pristine W(110), reaction Hf(OiPr)4 → Hf(OiPr)3* + OiPr* (Hf(OiPr)4 = tetraisopropoxohafnium) at a full inhibitor layer of butanethiol (bound by BuSH → C4H9* + S* + ½ H2; 2.7 per nm²), 1.48 nm² cell, gas at 10 Pa; transition-state theory on optB88-vdW//r2SCAN+rVV10 (remark: not checked against measurements; an unconfirmed saddle; its electronic state is in doubt; the inhibitors move aside, over an unknown barrier; the product can fall back, so it assumes a further step that takes 1 s; with estimated vibrations); log10 of the net turnover frequency in s⁻¹ at 150 °C, neglecting competing reactions: -2.0; log10 of the net turnover frequency in s⁻¹ at 250 °C, neglecting competing reactions: -5.1; log10 of the net turnover frequency in s⁻¹ at 350 °C, neglecting competing reactions: -7.3
amorphous HfO2 surface bearing 6.7 OH groups per nm², reaction ZrCl4 → ZrCl3* + Cl*, 1.19 nm² cell, gas at 10 Pa; transition-state theory on optB88-vdW//r2SCAN+rVV10 (remark: r2SCAN+rVV10 missed its lab check on sticking probabilities; includes a surface proton's move; one patch of a glass that a learned potential made; the product can fall back, so it assumes a further step that takes 1 s); log10 of the net turnover frequency in s⁻¹ at 150 °C, neglecting competing reactions: -3.4; log10 of the net turnover frequency in s⁻¹ at 250 °C, neglecting competing reactions: -2.6; log10 of the net turnover frequency in s⁻¹ at 350 °C, neglecting competing reactions: -2.1; log10 of the net turnover frequency in s⁻¹ at 450 °C, neglecting competing reactions: -1.7
amorphous Al2O3 surface bearing 7.2 OH groups per nm², reaction [CH3S]* + Mo(CO)6 → [CH3S]Mo(CO)5* + CO at a full inhibitor layer of methanethiol (bound by MeSH + OH* → CH3S* + H2O; 4.5 per nm²), less one molecule per cell,, 1.11 nm² cell, gas at 10 Pa; transition-state theory on optB88-vdW//r2SCAN+rVV10 (remark: not checked against measurements; an unconfirmed saddle; one patch of a glass that a learned potential made; the slab has a lower form; with estimated vibrations); log10 of the net turnover frequency in s⁻¹ at 150 °C, neglecting competing reactions: -3.7; log10 of the net turnover frequency in s⁻¹ at 250 °C, neglecting competing reactions: -3.1; log10 of the net turnover frequency in s⁻¹ at 350 °C, neglecting competing reactions: -2.6
amorphous SiO2 surface bearing 4.1 OH groups per nm², reaction O-H* + HfCpCl3 → O-HfCl3* + CpH (HfCpCl3 = trichloro(cyclopentadienyl)hafnium) at a full inhibitor layer of bis(dimethylamino)dimethylsilane (bound by SiMe2(NMe2)2 + H* → SiC4H12N* + C2H7N; 2.1 per nm²), less one molecule per cell,, 1.45 nm² cell, gas at 10 Pa; transition-state theory on ωB97M-V//r2SCAN+rVV10 (remark: not checked against measurements; one patch of a glass that a learned potential made; the reference layer relaxed to a lower form; the slab has a lower form; with estimated vibrations); log10 of the net turnover frequency in s⁻¹ at 150 °C, neglecting competing reactions: -12.8; log10 of the net turnover frequency in s⁻¹ at 250 °C, neglecting competing reactions: -10.9; log10 of the net turnover frequency in s⁻¹ at 350 °C, neglecting competing reactions: -9.5
NH2/NH-terminated amorphous Si3N4 (4.3 NH2/nm², 4.3 NH/nm²), reaction N-H* + MoO2Cl2 → N-MoO2Cl* + HCl at a full inhibitor layer of benzenethiol (bound by PhSH + NH2* → C6H5S* + NH3; 3.4 per nm²), less one molecule per cell,, 1.16 nm² cell, gas at 10 Pa; transition-state theory on HSE06-D3(BJ)//r2SCAN+rVV10 (remark: not checked against measurements; its edge-sharing tetrahedra may be unusually reactive; one patch of a glass that a learned potential made; other bonds change too; the slab has a lower form; with estimated vibrations); log10 of the net turnover frequency in s⁻¹ at 250 °C, neglecting competing reactions: -0.7; log10 of the net turnover frequency in s⁻¹ at 400 °C, neglecting competing reactions: -0.5; log10 of the net turnover frequency in s⁻¹ at 550 °C, neglecting competing reactions: -0.4
clean TiN(100), reaction Mo(NtBu)2(NMe2)2 → Mo(NtBu)2(NMe2)* + NMe2* (Mo(NtBu)2(NMe2)2 = bis(tert-butylimido)bis(dimethylamido)molybdenum) at a full inhibitor layer of butanethiol (bound by BuSH → C4H9S* + ½ H2; 5.6 per nm²), 1.78 nm² cell, gas at 10 Pa; transition-state theory on r2SCAN+rVV10 (remark: not checked against measurements; a surface atom is drawn up, over an unknown barrier; from a constrained structure, not a true saddle; its electronic state is in doubt; the final products' energy is unknown; the reference layer relaxed to a lower form; with estimated vibrations); log10 of the net turnover frequency in s⁻¹ at 150 °C, neglecting competing reactions: -70.3; log10 of the net turnover frequency in s⁻¹ at 250 °C, neglecting competing reactions: -58.3; log10 of the net turnover frequency in s⁻¹ at 350 °C, neglecting competing reactions: -50.1
pristine Ru(0001), reaction Ru(dmpd)2 → C14H21Ru* + H* (by C-H scission; Ru(dmpd)2 = bis(2,4-dimethylpentadienyl)ruthenium) at a full inhibitor layer of acetic acid (bound by AcOH → C2H3O2* + ½ H2; 7.6 per nm²), less one molecule per cell,, 1.57 nm² cell, gas at 10 Pa; transition-state theory on r2SCAN+rVV10 (remark: not checked against measurements; a product has no bond to the surface, and might desorb; assumes that the H is carried off; with estimated vibrations); log10 of the net turnover frequency in s⁻¹ at 150 °C, neglecting competing reactions: -17.4; log10 of the net turnover frequency in s⁻¹ at 250 °C, neglecting competing reactions: -14.6; log10 of the net turnover frequency in s⁻¹ at 350 °C, neglecting competing reactions: -12.7